{"formula": "orthorhombic Zr-Cu compound ZrCu₂", "sg": "Cmcm, No. 63", "xc": "DFT (r2SCAN)", "bare intraband plasma frequency ħω_p [eV]": 2.41, "lowest bare plasma energy over all polarisations [eV]": 1.56, "energy of the lowest plasmon mode [eV]": 14.22, "localized surface plasmon resonance quality factor −ε_1/ε_2 at 633 nm": 0.02, "total solar absorptance of an opaque surface [%]": 44, "visible light transmittance of a 10 nm film [%]": 20}
{"formula": "monoclinic W-Al compound W₃Al₈", "sg": "C2/m, No. 12", "xc": "DFT (r2SCAN)", "remark": "metallic, and in good metals electrons carry most of the heat", "Pugh's ratio B/G": 1.36, "longitudinal sound velocity [km s⁻¹]": 6.46, "v_t [km s⁻¹]": 3.94, "v_m [km s⁻¹]": 4.35, "T_Debye [K]": 526, "theoretical minimum κ_L [W/mK]": 1.3}
{"formula": "Sr3Al2Sn4", "sg": "C2/m", "xc": "DFT (r2SCAN)", "B_0 [GPa]": 41}
{"formula": "orthorhombic cesium potassium titanium bromide (Cs₂KTiBr₆)", "sg": "Immm, No. 71", "xc": "r²SCAN+U+rVV10", "hull distance [meV per atom]": 17, "density ρ [g cm⁻³]": 3.86}
{"formula": "orthorhombic manganese iron silicide (Mn₂FeSi)", "sg": "Pmmm, No. 47", "xc": "DFT (r2SCAN)", "mean Bader charge on manganese atoms [e]": 0.32, "mean Bader charge on iron atoms [e]": -0.08, "mean Bader charge on silicon atoms [e]": -0.56}
{"formula": "orthorhombic Ag-Zn-Al compound Ag₂ZnAl", "sg": "Imm2, No. 44", "xc": "DFT (r2SCAN)", "Bader volume averaged over Ag sites [Å³]": 19.0, "Bader volume averaged over Zn sites [Å³]": 14.3, "Bader volume averaged over Al sites [Å³]": 10.9}
{"formula": "rhombohedral tantalum aluminum carbide (Ta₂AlC)", "sg": "R3m, No. 160", "xc": "DFT (r2SCAN)", "bare intraband plasma frequency ħω_p [eV]": 5.05, "lowest bare plasma energy over all polarisations [eV]": 2.39, "energy of the lowest plasmon mode [eV]": 21.04, "total solar absorptance of an opaque surface [%]": 47, "visible light transmittance of a 10 nm film [%]": 25, "width of the photon-energy range with hyperbolic dispersion [eV]": 0.00}
{"formula": "rhombohedral Ru-Rh-Pt compound RuRh₂Pt", "sg": "R3̄m, No. 166", "xc": "DFT (r2SCAN)", "Ru 4d PDOS per atom integrated over occupied states": 7.1, "band center ε_4d − E_F of occupied Ru states [eV]": -3.30, "Rh 4d PDOS per atom integrated over occupied states": 8.1, "band center ε_4d − E_F of occupied Rh states [eV]": -3.09, "Pt 5d PDOS per atom integrated over occupied states": 8.9, "band center ε_5d − E_F of occupied Pt states [eV]": -3.75}
{"formula": "triclinic barium silver aluminum fluoride (BaAg₂AlF₈)", "sg": "P1̄, No. 2", "xc": "DFT (r2SCAN)", "electric field gradient V_zz at Al [×10²¹ V/m²]": 0.36, "electric field gradient asymmetry η at the aluminum nucleus": 0.99, "absolute value of eQV_zz/h at the aluminum nucleus [MHz]": 1.28, "highest Al NQR frequency [MHz]": 0.340}
{"formula": "cubic La-Ru-Ag compound La₂RuAg", "sg": "Fm3̄m, No. 225", "xc": "DFT (r2SCAN)", "Drude plasma frequency [eV]": 4.55, "root mean square (RMS) electron velocity on the Fermi surface [×10⁵ m/s]": 5.41, "product of resistivity and mean free path [×10⁻¹⁶ Ω m²]": 13.2}
{"formula": "triclinic calcium iron vanadium oxide (Ca₃Fe₄V₆O₂₄)", "sg": "P1̄, No. 2", "xc": "r²SCAN+U", "Fe 3d PDOS per atom integrated over occupied states": 5.6, "occupied Fe 3d band center relative to the valence band maximum [eV]": -5.55, "V 3d PDOS per atom integrated over occupied states": 2.9, "occupied V 3d band center relative to the valence band maximum [eV]": -3.06, "O 2p PDOS per atom integrated over occupied states": 4.9, "occupied O 2p band center relative to the valence band maximum [eV]": -2.15}
{"formula": "Cr8Ir", "sg": "I4/mmm", "xc": "DFT (r2SCAN)", "net magnetic moment μ [Bohr magnetons per atom]": 0.0}
{"formula": "rhombohedral Ba-Zn-In compound Ba₂Zn₁₅In₂", "sg": "R3̄m, No. 166", "xc": "DFT (r2SCAN)", "Ba 5d partial density of states at the Fermi level per eV per Ba atom": 0.52, "Zn 3d partial density of states at the Fermi level per eV per Zn atom": 0.004, "In 5s partial density of states at the Fermi level per eV per In atom": 0.017, "In 5p partial density of states at the Fermi level per eV per In atom": 0.21}
{"formula": "C24H16Cu4N30", "sg": "P-1", "xc": "r²SCAN+rVV10", "B_0 [GPa]": 15}
{"formula": "NbCo5Al4", "sg": "P4/mmm", "xc": "DFT (r2SCAN)", "Nb 4d PDOS per atom integrated over occupied states": 4.3, "band center ε_4d − E_F of occupied Nb states [eV]": -2.49, "Co 3d PDOS per atom integrated over occupied states": 8.0, "band center ε_3d − E_F of occupied Co states [eV]": -2.11, "Al 3p PDOS per atom integrated over occupied states": 2.4, "band center ε_3p − E_F of occupied Al states [eV]": -4.32}
{"formula": "AgZn2GaSe4", "sg": "Pm", "xc": "DFT (r2SCAN)", "electric field gradient V_zz at Ag [×10²¹ V/m²]": -2.54, "electric field gradient asymmetry η at the silver nucleus": 0.65, "electric field gradient V_zz at Ga [×10²¹ V/m²]": -4.93, "electric field gradient asymmetry η at the gallium nucleus": 0.02, "absolute value of eQV_zz/h at the gallium nucleus [MHz]": 20.4, "highest Ga NQR frequency [MHz]": 10.2}
{"formula": "trigonal potassium sodium uranium bromide (KNaUBr₆)", "sg": "P3̄1c, No. 163", "xc": "r²SCAN+U", "size of the spin moment per uranium atom with spin-orbit interaction included [μ_B]": 1.85, "net spin moment with SOC [μB per formula unit]": 1.90}
{"formula": "monoclinic yttrium magnesium zirconium oxide (Y₂MgZrO₆)", "sg": "P2₁/c, No. 14", "xc": "DFT (r2SCAN)", "pressure derivative of the band gap [meV/GPa]": -8.8, "theoretical hydrostatic deformation potential of the gap (dE_g/dlnV) [eV]": 1.34, "incompressibility K [GPa]": 152}
{"formula": "tetragonal Pd-Cu-Al compound PdCu₄Al₂", "sg": "I4/mmm, No. 139", "xc": "DFT (r2SCAN)", "Pd 4d partial density of states at the Fermi level per eV per Pd atom": 0.19, "Cu 3d partial density of states at the Fermi level per eV per Cu atom": 0.10, "Al 3p partial density of states at the Fermi level per eV per Al atom": 0.32}
{"formula": "trigonal WSeS (tungsten sulfide selenide)", "sg": "P3̄m1, No. 164", "xc": "r²SCAN+rVV10", "W 5d PDOS per atom integrated over occupied states": 4.9, "occupied W 5d band center relative to the valence band maximum [eV]": -3.57, "Se 4p PDOS per atom integrated over occupied states": 4.2, "occupied Se 4p band center relative to the valence band maximum [eV]": -3.64, "S 3p PDOS per atom integrated over occupied states": 4.3, "occupied S 3p band center relative to the valence band maximum [eV]": -4.36}
{"formula": "tetragonal barium gold arsenide (BaAu₄As₃)", "sg": "P4/mmm, No. 123", "xc": "DFT (r2SCAN)", "lightness in the CIE L*a*b* color space": 78, "color coordinate a*": -3, "colour coordinate b*": 0.00, "metric chroma C*_ab": 3}
{"formula": "orthorhombic palladium rhodium oxide (PdRhO₃)", "sg": "Cmmm, No. 65", "xc": "DFT (r2SCAN)", "maximum spin moment within an atomic sphere [μ_B]": 0.26, "mean spin-splitting energy over the uppermost 1 eV of the occupied bands [eV]": 0.043, "mean spin-splitting energy over the first 1 eV of the unoccupied bands [eV]": 0.024, "max. current spin polarization P_max [%]": 40}
{"formula": "SrCa2Pd", "sg": "Pnma", "xc": "DFT (r2SCAN)", "imaginary part of the interband dielectric function at 0.5 eV": 93, "imaginary part of the interband dielectric function at 0.75 eV": 45, "imaginary part of the interband dielectric function at 1 eV": 25, "imaginary part of the interband dielectric function at 1.25 eV": 19, "imaginary part of the interband dielectric function at 1.5 eV": 14, "imaginary part of the interband dielectric function at 2 eV": 6.3}
{"formula": "triclinic MgGa₂Te₃Se", "sg": "P1, No. 1", "xc": "r²SCAN with spin–orbit coupling", "valence-band split-off energy [eV]": 0.73, "spin splitting ΔE_VB [meV]": 18, "valence-band spin-splitting constant [eV Å]": 0.31, "spin-splitting energy ΔE (CB) [meV]": 14, "spin-splitting coefficient α_CB [eV Å]": 0.33}